formula  system  theory  remark  result
InGaZnO4 (R3m) with W on 11.1% of the Ga sites (1.4×10²¹ cm⁻³)  crystal with Ga and Zn in separate layers, periodic array of neutral dopants, at the undoped r2SCAN lattice, site symmetry m, no spin-orbit coupling  HSE06 on r²SCAN geometries  not checked against measurements; another form is close in energy, and other methods may prefer it  magnetic moment per dopant atom 2.01 μ_B; μ(W) 1.55 μ_B; contribution of W's neighbours to the magnetic moment 0.14 μ_B
hexafluorobutadiene adsorbed on Si(111), with one H on each top Si atom  coverage 0.87 per nm², intact  r²SCAN+rVV10  -  d_min(C_ads···H_surf), nonbonded 2.68 Å
gaseous Sn(OAc)⁻  triplet, rearranged, anion of: (acetato)tin  ωB97X-D3(BJ)  -  Hirshfeld charge of the tin atom -0.42 e; Hirshfeld spin population ρ_spin(Sn) 1.89
Mo((CH3)3CN)2(N(CH3)2)2 adsorbed on Mo(110) precovered with 3.4 N(CH3)2 per nm²  A = 1.75 nm²  rev-vdW-DF2  -  net Bader charge of the adsorbate -0.06 e; Δφ on adsorption -0.05 eV; wavenumber of the stiffest harmonic adsorbate mode 3035 cm⁻¹
reaction Ti(CH3CH(CH3)O)3* → Ti(CH3CH(CH3)O)2* + CH3CH(CH3)O* on Al-terminated γ-TiAl(110)  -  RPBE//rev-vdW-DF2  may include the slab's own magnetism; the program warned about an electronic state  intrinsic activation energy of the surface step, from the adsorbed reactant 0.94 eV
Mo(NH₂)F₅···SiF(NH₂)₃ product complex formed from MoF₆ and Si(NH₂)₄ in the gas phase  singlet; second reactant: a molecular model of an amino group; surface modeled: silicon nitride  ωB97X-D3(BJ)  -  silicon–fluorine distance for the bond that the reaction forms 1.61 Å; Si–F Mayer BO (bond made in the reaction) 1.09
wet-etch step in which H₃PO₄ in water breaks the Ga-As bond of the GaAs cluster model Ga(OH)₂(H₂O)-AsH₂  no further explicit waters, etchant at 1 mol/L, a path on which the metal first binds the new group  B3LYP-D4/C-PCM  this method missed its lab check; the metal has fewer neighbors than in many solids, so may react far more easily than its film; the metal may hold too few waters; ωB97M-V's barriers on metals are below measured ones  Gibbs free energy rise ΔG (25 °C, between the two barrier-defining points of ωB97M-V) 67.7 kJ/mol
gas-phase reaction LiCp + H2O → Li(OH) + CpH  -  transition-state theory on PBE0-D3(BJ)  not checked against measurements; the saddle lies below the separated products; the barrier from the reactants' complex may be much higher  base-10 logarithm of the per-molecule reaction rate in s⁻¹ at 200 °C and p(co-reactant) = 100 Pa -2.1; base-10 logarithm of the per-molecule reaction rate in s⁻¹ at 300 °C and p(co-reactant) = 100 Pa -0.4; base-10 logarithm of the per-molecule reaction rate in s⁻¹ at 400 °C and p(co-reactant) = 100 Pa 0.9
gas-phase ion-pair formation e⁻ + ZrCp(OH)3 → ZrCp(OH)2⁺ + OH⁻ + e⁻  -  B2GP-PLYP-D3(BJ)//ωB97X-D3(BJ)  not checked against measurements  reaction threshold energy from thermochemistry at 0 K 9.23 eV
lutetium-doped ZrO₂ in the polar Pca2_1 phase, Lu on 12.5% of cation sites with compensating V_O on 3.12% of O sites  mechanically free, single SQS configuration Zr₂₈Lu₄O₆₂, uniform polarization flip, spacer layers turn polar and polar layers turn into spacers  r²SCAN+rVV10  not checked against measurements  ferroelectric switching barrier 30.1 meV per formula unit; energy difference between the reversed and initial states at fixed dopant positions 28.9 meV per formula unit; switched charge density along c divided by two (P_s) 41.0 μC/cm2
gas-phase reaction HfCl4 + cyclo[NHSiH2NHSiH2] → Hf(NHSiH2NHSiH2Cl)Cl3  second reactant: a molecular model of a silazane ring of two Si; surface modeled: silicon nitride  PBE0-D3(BJ)//ωB97X-D3(BJ)  not checked against measurements; a structure keeps a stray imaginary mode  activation enthalpy at 298 K relative to the separated reactants on the singlet surface -27.8 kJ/mol
non-polar orthorhombic (Pbcn) HfO2 with Sn on 6.25% of the cation sites  stress-free, one quasi-random Hf30Sn2O64 cell  HSE06 on r²SCAN+rVV10 geometries  not checked against measurements  relative energy (polar Pca2_1 phase = 0) -28.5 meV per formula unit